First-principles data

When neutral v_Pd (site 1 of 3) in tetragonal Ca4 Pd3 Rh1 (P4/mmm, No. 123) (relative to the pure elements, supercell of 32 atoms) is calculated with SevenNet-0 (machine-learned potential), the E_f is 1.02 eV.

We ran PBEsol on neutral O_i in trigonal Ba1 Cl6 In1 Li1 (P312, No. 149) (relative to the pure elements, supercell of 27 atoms) and found that its E_f is 0.60 eV.